Computed values

M'-TaGdO<sub>4</sub>, C dopant on an O site (3-fold site), C doping level: 6.25% by PBEsol -> lattice parameter along the a axis 5.156 Å, cell parameter along the b axis 5.473 Å, c lattice constant 5.322 Å, average distance from the impurity site to its closest neighbour 2.124 Å, volume change per atom 0.175 %